HSE run on ScAgSe₂ (P3m1) finished: bulk modulus B = 61 GPa
PET-OMAD-S (machine-learned potential) run on PbN₃I (P2₁/m) finished: bulk modulus B = 30 GPa
PET-OMAD-S (machine-learned potential) run on Cu₂CdSnSe₃Te (Aem2) finished: bulk modulus B = 56 GPa
r²SCAN run on Pb₄STe₃ (R3m) finished: bulk modulus B = 35 GPa
r²SCAN run on USn3 (Pm-3m) (remark: not the ground state; doubtful) finished: bulk modulus B = 61 GPa
PET-OMat-S (machine-learned potential) run on Sr₂CoPd₃Ge₄ (P-4m2) finished: bulk modulus B = 83 GPa
r²SCAN run on Nb₃TaMo₄ (P4/mmm) finished: bulk modulus B = 228 GPa
PET-OMAD-S (machine-learned potential) run on In₄AlPSb₄ (R3m) finished: bulk modulus B = 47 GPa
MACE-MPA-0+D3(BJ) (machine-learned potential) run on SnIBr₂ (C2/m) finished: bulk modulus B = 8 GPa
r²SCAN run on Fe₉Co₂Pd (P4/mmm) finished: bulk modulus B = 186 GPa
rigid-ion Morse (force field) run on Sr₄Sn₃O₁₀ (I4/mmm) finished: bulk modulus B = 133 GPa
GGA-PBEsol run on CaMgAuSi₂ (I-4m2) finished: bulk modulus B = 80 GPa